Calculated properties

Calculations on one impact of a neutral 25 eV Ne atom on HfO2(-111) (monoclinic, clean surface) (incident along the normal, on a line that passes 0.80 Å from O 1.2 Å below the top and 1.59 Å from Hf 1.2 Å below the top, slab at 0 K, at the moment of the greatest force on the projectile) with r2SCAN molecular dynamics (remark: one trajectory, not a mean) yield a force on the bombarding species of 31.7 eV/Å, a projectile distance to the closest oxygen atom of 1.43 angstrom, a height of the topmost host atom minus that of the projectile of 0.28 angstrom and a kinetic energy carried by the projectile of 10.04 eV. With r2SCAN molecular dynamics, we obtain for one impact of a neutral 50 eV Ar atom on α-cristobalite SiO2(101) with 4.9 single silanols per nm², after adding 2.5 HCl per nm² (incident along the normal, aimed at a point 0.1 Å from the highest Si atom, on a line that passes 1.16 Å from H 0.5 Å above the top and 0.81 Å from O 0.1 Å below the top, slab at 0 K, at the moment of the greatest force on the projectile) (remark: one trajectory, not a mean) a force on the bombarding species of 33.7 eV/Å, a projectile distance to the closest oxygen atom of 1.54 angstrom and a kinetic energy carried by the projectile of 32.62 eV.